DFT results

crystal	space group	case	theory	remark	result
triclinic LaAsS$_2$	#1	on the lattice of ScAsS2	HISS	-	calculated minimum vertical band gap 0.354 eV
rhombohedral B$_5$N$_2$PAs$_2$	#160	-	HSEsol	doubtful	calculated band-gap energy 0.38 eV